DFT results

According to r2SCAN with a full core hole, an O atom (neighbours In at 2.05 Å (which has 5 O), In at 2.07 Å (5 O), In at 2.09 Å (6 O)) in am-In₂O₃ (quenched structure 6, no defects, broadening of 1 eV, energy axis shifted so the ZnO peak matches experiment) (remark: such values missed their lab check; a learned potential made the glass) has a leading-edge position of the O K-edge XAS at σ_abs = 0.25 Mb of 531.43 eV, an E_centroid (O K-edge XAS, 528–548 eV) of 538.54 eV, an O K-edge XAS peak position (1st of 3 peaks) of 533.4 eV, an O K-edge photoabsorption peak location (no. 2 of 3) of 539.8 eV and an O K-edge absorption peak energy (3rd of 3 peaks) of 546.1 eV.
At the LAK with a full core hole on r2SCAN geometries level, an O atom (neighbours Ga at 1.92 Å (which has 3 O), In at 2.19 Å (6 O), In at 2.21 Å (5 O), In at 2.42 Å (6 O); 2.7 Å from the defect) at an O vacancy (charge 0; the missing O was bonded to 2 In and 2 Ga; nearest metals Ga at 1.6 Å, Ga at 1.7 Å, In at 2.6 Å, In at 2.8 Å and Ga at 3.4 Å) in a-InGaO (In:Ga = 2:1) (broadening width 1 eV, energies corrected to reproduce the experimental peak in ZnO) (remark: such values missed their lab check; a learned potential made the glass; includes a lasting rearrangement of the glass) shows a leading-edge position of the O K-edge XAS at σ_abs = 0.25 Mb of 531.53 eV, an E_centroid (O K-edge XAS, 528–548 eV) of 538.41 eV, an O K-edge XAS peak position (1st of 4 peaks) of 533.9 eV, an O K-edge photoabsorption peak location (no. 2 of 4) of 539.2 eV, an O K-edge absorption peak energy (3rd of 4 peaks) of 542.3 eV and a photon energy of the 4th of 4 absorption maxima at the oxygen K edge of 546.9 eV.
At the r2SCAN with a full core hole level, an O atom (neighbours Ga at 1.81 Å (which has 4 O), Zn at 1.96 Å (5 O), In at 2.11 Å (6 O)) in a-InGaZnO (In:Ga:Zn = 1:3:6) (quenched structure 6, no defects, broadening of 1 eV, energy axis shifted so the ZnO peak matches experiment) (remark: such values missed their lab check; a learned potential made the glass) shows a leading-edge position of the O K-edge XAS at σ_abs = 0.25 Mb of 532.20 eV, an E_centroid (O K-edge XAS, 528–548 eV) of 538.40 eV, an O K-edge XAS peak position (1st of 2 peaks) of 535.2 eV and an O K-edge photoabsorption peak location (no. 2 of 2) of 539.6 eV.
At the r2SCAN with half a core hole level, an O atom (neighbours Ga at 1.87 Å (which has 5 O), Ga at 2.06 Å (5 O), In at 2.24 Å (5 O), In at 2.51 Å (6 O)) in a-InGaO (In:Ga = 1:2) (quenched structure 5, no defects, broadening of 1 eV, energy axis shifted so the ZnO peak matches experiment) (remark: such values missed their lab check; a learned potential made the glass) shows a leading-edge position of the O K-edge XAS at σ_abs = 0.25 Mb of 532.19 eV, an E_centroid (O K-edge XAS, 528–548 eV) of 538.62 eV and an O K-edge absorption peak energy (single peak) of 536.1 eV.
According to r2SCAN with a full core hole, an O atom (neighbours Ga at 1.82 Å (which has 4 O), Zn at 1.99 Å (5 O), In at 2.05 Å (6 O)) in a-InGaZnO₄ at a low density of 5.24 g/cm³ (quenched structure 5, no defects, broadening of 1 eV, energy axis shifted so the ZnO peak matches experiment) (remark: such values missed their lab check; a learned potential made the glass) has a leading-edge position of the O K-edge XAS at σ_abs = 0.25 Mb of 531.98 eV, an E_centroid (O K-edge XAS, 528–548 eV) of 538.95 eV, an O K-edge XAS peak position (1st of 4 peaks) of 533.7 eV, an O K-edge photoabsorption peak location (no. 2 of 4) of 539.0 eV, an O K-edge absorption peak energy (3rd of 4 peaks) of 542.7 eV and a photon energy of the 4th of 4 absorption maxima at the oxygen K edge of 545.5 eV.
According to r2SCAN with half a core hole, an O atom (neighbours Ga at 1.84 Å (which has 4 O), Ga at 1.86 Å (5 O), Ga at 2.04 Å (5 O)) in am-Ga₂O₃ (quenched structure 5, no defects, broadening of 1 eV, energy axis shifted so the ZnO peak matches experiment) (remark: such values missed their lab check; a learned potential made the glass) has a leading-edge position of the O K-edge XAS at σ_abs = 0.25 Mb of 532.96 eV, an E_centroid (O K-edge XAS, 528–548 eV) of 539.21 eV, an O K-edge XAS peak position (1st of 3 peaks) of 535.2 eV, an O K-edge photoabsorption peak location (no. 2 of 3) of 537.8 eV and an O K-edge absorption peak energy (3rd of 3 peaks) of 540.6 eV.
At the r2SCAN with half a core hole level, the mean spectrum of 8 random O atoms in amorphous Ga-Zn oxide (Ga:Zn = 5:1) (defect-free, quenched sample 3, 1 eV broadening, energy scale calibrated to ZnO's measured peak) (remark: such values missed their lab check; a learned potential made the glass) shows a leading-edge position of the O K-edge XAS at σ_abs = 0.25 Mb of 532.59 eV, an E_centroid (O K-edge XAS, 528–548 eV) of 539.21 eV and an O K-edge absorption peak energy (single peak) of 535.6 eV.
At the r2SCAN with half a core hole level, the mean spectrum of 8 random O atoms in a-InGaZnO (In:Ga:Zn = 2:3:1) (quenched structure 3, no defects, broadening of 1 eV, energy axis shifted so the ZnO peak matches experiment) (remark: such values missed their lab check; a learned potential made the glass) shows a leading-edge position of the O K-edge XAS at σ_abs = 0.25 Mb of 531.90 eV, an E_centroid (O K-edge XAS, 528–548 eV) of 538.97 eV and an O K-edge absorption peak energy (single peak) of 538.5 eV.
According to r2SCAN with half a core hole, a random O atom in a-InZnO (In:Zn = 1:1) (pristine structure) (remark: such values missed their lab check; a learned potential made the glass) has a ⟨E_onset⟩ of O K-edge XAS over the 13 sites bound to 3 In and 1 Zn (σ = 0.25 Mb, 1 eV smearing, energy scale set by the measured ZnO peak) of 531.39 eV, a mean O K-edge NEXAFS onset of the 6 sites having 4 In as bonded neighbours (threshold of 0.25 Mb, spectra broadened by 1 eV and calibrated to the experimental peak of ZnO) of 531.10 eV, a ⟨E_onset⟩ of O K-edge XAS over the 8 sites bound to 1 In and 3 Zn (σ = 0.25 Mb, 1 eV smearing, energy scale set by the measured ZnO peak) of 531.88 eV, a centroid of the O K-edge X-ray absorption spectrum between 528 and 548 eV, broadened by 1 eV, aligned to the experimental peak of ZnO and averaged over 56 sites of 538.46 eV, a lowest of 56 site-resolved oxygen K-edge absorption centroids (taken from 528 to 548 eV, spectra broadened by 1 eV and calibrated to the experimental ZnO peak) of 537.55 eV and a highest of 56 site-resolved oxygen K-edge absorption centroids (taken from 528 to 548 eV, spectra broadened by 1 eV and calibrated to the experimental ZnO peak) of 538.99 eV.
According to r2SCAN with a full core hole, an O atom (neighbours In at 2.11 Å (which has 5 O), In at 2.14 Å (5 O), In at 2.25 Å (5 O), In at 2.55 Å (5 O); 2.35 Å from the defect) at an O vacancy (charge +2; the missing O was bonded to 3 In; nearest metals In at 2.2 Å, In at 2.3 Å, In at 2.4 Å, Ga at 3.6 Å and Ga at 3.8 Å) in a-InGaO (In:Ga = 3:1) (broadening width 1 eV, energies corrected to reproduce the experimental peak in ZnO) (remark: such values missed their lab check; a learned potential made the glass; includes a lasting rearrangement of the glass) has a leading-edge position of the O K-edge XAS at σ_abs = 0.25 Mb of 531.51 eV, an E_centroid (O K-edge XAS, 528–548 eV) of 537.92 eV, an O K-edge XAS peak position (1st of 2 peaks) of 533.1 eV and an O K-edge photoabsorption peak location (no. 2 of 2) of 539.0 eV.
At the r2SCAN with half a core hole level, an O atom (neighbours In at 2.08 Å (which has 6 O), In at 2.10 Å (5 O), In at 2.14 Å (5 O); 2.88 Å from the defect) at an O vacancy (charge 0; the missing O was bonded to 3 In; nearest metals In at 1.6 Å, In at 2.0 Å, In at 2.3 Å, In at 3.6 Å and In at 3.6 Å) in amorphous In-Zn oxide (In:Zn = 2:1) (1 eV broadening, energy scale calibrated to ZnO's measured peak) (remark: such values missed their lab check; a learned potential made the glass; it may ionize in a larger cell) shows a leading-edge position of the O K-edge XAS at σ_abs = 0.25 Mb of 530.62 eV, an E_centroid (O K-edge XAS, 528–548 eV) of 538.13 eV, an O K-edge XAS peak position (1st of 4 peaks) of 532.6 eV, an O K-edge photoabsorption peak location (no. 2 of 4) of 536.0 eV, an O K-edge absorption peak energy (3rd of 4 peaks) of 538.7 eV and a photon energy of the 4th of 4 absorption maxima at the oxygen K edge of 542.0 eV.
According to r2SCAN with a full core hole, an O atom (neighbours Ga at 1.85 Å (which has 4 O), In at 2.19 Å (6 O), In at 2.24 Å (6 O), In at 2.39 Å (6 O)) in a-InGaZnO (In:Ga:Zn = 2:1:3) (quenched structure 1, no defects, broadening of 1 eV, energy axis shifted so the ZnO peak matches experiment) (remark: such values missed their lab check; a learned potential made the glass) has a leading-edge position of the O K-edge XAS at σ_abs = 0.25 Mb of 532.24 eV, an E_centroid (O K-edge XAS, 528–548 eV) of 538.18 eV, an O K-edge XAS peak position (1st of 2 peaks) of 534.0 eV and an O K-edge photoabsorption peak location (no. 2 of 2) of 537.6 eV.
According to LAK with a full core hole on r2SCAN geometries, an O atom (neighbours Ga at 1.88 Å (which has 5 O), Ga at 1.88 Å (4 O), Ga at 2.06 Å (5 O)) in a-InGaO (In:Ga = 1:5) (quenched structure 5, no defects, broadening of 1 eV, energy axis shifted so the ZnO peak matches experiment) (remark: such values missed their lab check; a learned potential made the glass) has a leading-edge position of the O K-edge XAS at σ_abs = 0.25 Mb of 532.61 eV, an E_centroid (O K-edge XAS, 528–548 eV) of 539.09 eV, an O K-edge XAS peak position (1st of 3 peaks) of 534.1 eV, an O K-edge photoabsorption peak location (no. 2 of 3) of 540.5 eV and an O K-edge absorption peak energy (3rd of 3 peaks) of 544.8 eV.
According to r2SCAN with a full core hole, an O atom (neighbours Ga at 1.88 Å (which has 4 O), Ga at 2.02 Å (5 O), In at 2.28 Å (6 O), In at 2.49 Å (6 O)) in a-InGaZnO (In:Ga:Zn = 3:2:1) (quenched structure 3, no defects, broadening of 1 eV, energy axis shifted so the ZnO peak matches experiment) (remark: such values missed their lab check; a learned potential made the glass) has a leading-edge position of the O K-edge XAS at σ_abs = 0.25 Mb of 532.05 eV, an E_centroid (O K-edge XAS, 528–548 eV) of 538.10 eV, an O K-edge XAS peak position (1st of 3 peaks) of 534.1 eV, an O K-edge photoabsorption peak location (no. 2 of 3) of 536.0 eV and an O K-edge absorption peak energy (3rd of 3 peaks) of 539.9 eV.
At the r2SCAN with a full core hole level, an O atom (neighbours Ga at 1.88 Å (which has 4 O), Zn at 1.99 Å (4 O), Zn at 2.00 Å (4 O), Zn at 2.08 Å (5 O)) in a-GaZnO (Ga:Zn = 1:5) (quenched structure 5, no defects, broadening of 1 eV, energy axis shifted so the ZnO peak matches experiment) (remark: such values missed their lab check; a learned potential made the glass) shows a leading-edge position of the O K-edge XAS at σ_abs = 0.25 Mb of 532.74 eV, an E_centroid (O K-edge XAS, 528–548 eV) of 538.71 eV, an O K-edge XAS peak position (1st of 3 peaks) of 535.2 eV, an O K-edge photoabsorption peak location (no. 2 of 3) of 537.6 eV and an O K-edge absorption peak energy (3rd of 3 peaks) of 543.9 eV.
According to r2SCAN with a full core hole, an O atom (of a hydroxyl; neighbours In at 2.10 Å (which has 6 O), Zn at 2.11 Å (4 O), Zn at 2.43 Å (5 O); H at 0.968 Å; 0.97 Å from the defect) at interstitial H (charge +1; as a hydroxyl; nearest metals Zn at 2.5 Å, In at 2.6 Å, Zn at 2.6 Å, Zn at 2.6 Å and In at 3.0 Å) in a-InZnO (In:Zn = 1:2) (broadening width 1 eV, energies corrected to reproduce the experimental peak in ZnO) (remark: such values missed their lab check; a learned potential made the glass; includes a lasting rearrangement of the glass) has a leading-edge position of the O K-edge XAS at σ_abs = 0.25 Mb of 533.14 eV, an E_centroid (O K-edge XAS, 528–548 eV) of 539.33 eV, an O K-edge XAS peak position (1st of 3 peaks) of 535.3 eV, an O K-edge photoabsorption peak location (no. 2 of 3) of 539.3 eV and an O K-edge absorption peak energy (3rd of 3 peaks) of 542.4 eV.
At the LAK with a full core hole on r2SCAN geometries level, an O atom (neighbours Ga at 1.89 Å (which has 4 O), Ga at 1.91 Å (4 O), Ga at 1.96 Å (5 O); 2.47 Å from the defect) at an O vacancy (charge +2; the missing O was bonded to 3 Ga; nearest metals Ga at 2.2 Å, Ga at 2.2 Å, Ga at 2.8 Å, Ga at 3.3 Å and Zn at 3.4 Å) in a-GaZnO (Ga:Zn = 2:1) (broadening width 1 eV, energies corrected to reproduce the experimental peak in ZnO) (remark: such values missed their lab check; a learned potential made the glass; includes a lasting rearrangement of the glass) shows a leading-edge position of the O K-edge XAS at σ_abs = 0.25 Mb of 531.92 eV, an E_centroid (O K-edge XAS, 528–548 eV) of 538.95 eV, an O K-edge XAS peak position (1st of 3 peaks) of 534.6 eV, an O K-edge photoabsorption peak location (no. 2 of 3) of 537.8 eV and an O K-edge absorption peak energy (3rd of 3 peaks) of 541.5 eV.
According to LAK with a full core hole on r2SCAN geometries, an O atom (neighbours Ga at 1.81 Å (which has 4 O), Ga at 1.89 Å (6 O), Zn at 2.05 Å (5 O)) in a-InGaZnO (In:Ga:Zn = 1:4:1) (quenched structure 8, no defects, broadening of 1 eV, energy axis shifted so the ZnO peak matches experiment) (remark: such values missed their lab check; a learned potential made the glass) has a leading-edge position of the O K-edge XAS at σ_abs = 0.25 Mb of 532.47 eV, an E_centroid (O K-edge XAS, 528–548 eV) of 539.05 eV, an O K-edge XAS peak position (1st of 3 peaks) of 534.9 eV, an O K-edge photoabsorption peak location (no. 2 of 3) of 540.9 eV and an O K-edge absorption peak energy (3rd of 3 peaks) of 544.1 eV.
According to r2SCAN with a full core hole, an O atom (neighbours Ga at 1.90 Å (which has 4 O), Ga at 1.97 Å (5 O), Zn at 2.01 Å (4 O), Zn at 2.12 Å (5 O)) in a-GaZnO (Ga:Zn = 1:1) (quenched structure 2 without defects, reorganized into a lower-energy form, spectrum broadened by 1 eV, energy scale aligned using the measured ZnO peak) (remark: such values missed their lab check; a learned potential made the glass) has a leading-edge position of the O K-edge XAS at σ_abs = 0.25 Mb of 532.87 eV, an E_centroid (O K-edge XAS, 528–548 eV) of 538.63 eV, an O K-edge XAS peak position (1st of 3 peaks) of 535.0 eV, an O K-edge photoabsorption peak location (no. 2 of 3) of 537.6 eV and an O K-edge absorption peak energy (3rd of 3 peaks) of 544.6 eV.
According to r2SCAN with a full core hole, an O atom (neighbours Ga at 1.92 Å (which has 4 O), In at 2.03 Å (4 O), In at 2.11 Å (5 O), Zn at 2.38 Å (5 O)) in a-InGaZnO (In:Ga:Zn = 4:2:3) (quenched structure 6, no defects, broadening of 1 eV, energy axis shifted so the ZnO peak matches experiment) (remark: such values missed their lab check; a learned potential made the glass) has a leading-edge position of the O K-edge XAS at σ_abs = 0.25 Mb of 531.79 eV, an E_centroid (O K-edge XAS, 528–548 eV) of 538.43 eV, an O K-edge XAS peak position (1st of 2 peaks) of 533.5 eV and an O K-edge photoabsorption peak location (no. 2 of 2) of 536.6 eV.
At the LAK with a full core hole on r2SCAN geometries level, an O atom (neighbours Zn at 1.92 Å (which has 4 O), Zn at 1.99 Å (5 O), Zn at 2.09 Å (5 O), Zn at 2.12 Å (5 O)) in a-InZnO (In:Zn = 1:5) (quenched structure 1, no defects, broadening of 1 eV, energy axis shifted so the ZnO peak matches experiment) (remark: such values missed their lab check; a learned potential made the glass) shows a leading-edge position of the O K-edge XAS at σ_abs = 0.25 Mb of 532.14 eV, an E_centroid (O K-edge XAS, 528–548 eV) of 538.33 eV, an O K-edge XAS peak position (1st of 3 peaks) of 534.2 eV, an O K-edge photoabsorption peak location (no. 2 of 3) of 536.3 eV and an O K-edge absorption peak energy (3rd of 3 peaks) of 543.4 eV.
According to r2SCAN with a full core hole, an O atom (neighbours In at 2.10 Å (which has 6 O), Zn at 2.11 Å (4 O), In at 2.13 Å (6 O), In at 2.15 Å (5 O)) in a-InGaZnO (In:Ga:Zn = 2:1:1) (quenched structure 7, no defects, broadening of 1 eV, energy axis shifted so the ZnO peak matches experiment) (remark: such values missed their lab check; a learned potential made the glass) has a leading-edge position of the O K-edge XAS at σ_abs = 0.25 Mb of 531.57 eV, an E_centroid (O K-edge XAS, 528–548 eV) of 538.42 eV, an O K-edge XAS peak position (1st of 2 peaks) of 534.1 eV and an O K-edge photoabsorption peak location (no. 2 of 2) of 538.2 eV.
According to LAK with a full core hole on r2SCAN geometries, an O atom (neighbours Ga at 1.85 Å (which has 4 O), Zn at 1.92 Å (4 O), Zn at 1.94 Å (4 O)) in a-GaZnO (Ga:Zn = 1:2) (quenched structure 1, no defects, broadening of 1 eV, energy axis shifted so the ZnO peak matches experiment) (remark: such values missed their lab check; a learned potential made the glass) has a leading-edge position of the O K-edge XAS at σ_abs = 0.25 Mb of 532.05 eV, an E_centroid (O K-edge XAS, 528–548 eV) of 538.69 eV, an O K-edge XAS peak position (1st of 5 peaks) of 533.3 eV, an O K-edge photoabsorption peak location (no. 2 of 5) of 535.9 eV, an O K-edge absorption peak energy (3rd of 5 peaks) of 539.7 eV and a photon energy of the 4th of 5 absorption maxima at the oxygen K edge of 541.9 eV.